DFT results

Sc2YN3 (I4/mmm) / PET-OMAD-S (machine-learned potential) / elastic stiffness coefficient c$_{44}$: 143.0 GPa / Voigt-Reuss-Hill Poisson ratio ν$_{VRH}$: 0.185 / longitudinal wave speed c$_{L}$ in a polycrystal: 8.700 km/s / polycrystalline transverse sound velocity: 5.410 km/s / θ$_{D}$ from the mean sound velocity: 769.4 K